According to PET-OMat-S (machine-learned potential), ordered Cd0.5Hg0.5S0.25Se0.25Te0.5 [Pmm2] (remark: without LO-TO splitting) has a highest zone-center phonon of 239 cm⁻¹.

According to PBE, ordered W0.75Mo0.25Ge0.5Si1.5 [C2/m] (biaxially strained by -2% in the (100) plane) has a density of states within about 0.4 eV of the Fermi level of 0.166 states/eV per atom, an energy relative to the unstrained cell of 18.23 meV/atom and a mean in-plane stress, positive in tension of -10.64 GPa.

At the revTPSS level, a sheet of InSbS3 (on the lattice of BiSbS3) shows a calculated band gap of 1.55 eV.

According to PBE+U, the silver cobalt gallium fluoride AgCoGaF6 [P321] has a formation energy of -2.32 eV per atom.

At the WC level, InGaAl2P4 [R3m] (+1.5% biaxial strain in the (10-10) plane) shows a calculated smallest direct gap of 1.011 eV.

At the PBE level, rock-salt zirconium mononitride shows a density of states within about 0.2 eV of the Fermi level of 0.330 states/eV per atom and a mean Fermi velocity of 10.24 10⁵ m/s.

At the LDA+U level, CuIn2GeO6 [P-6m2] shows a largest spin moment on one atom of 0.746 μB.

According to PET-OMAD-S (machine-learned potential), In3P2Sb [P3m1] has a bulk modulus of 54 GPa.